DFT results

According to DFT (r2SCAN), a single O₂ molecule in an interstitial position in amorphous InGaZnO₄ cooled from the melt at 270 K/ps (charge -2, as a peroxide ion, with O bonded to Zn at 2.08 Å, In at 2.21 Å, and O bonded to Zn at 2.06 Å, Zn at 2.11 Å, Ga at 2.13 Å) (remark: a learned potential made the glass) has a O-O bond length of 1.490 Å, a highest harmonic wavenumber of the defect's atoms, with the host held of 820 cm-1 and a mean Bader charge of that O of -0.69 e.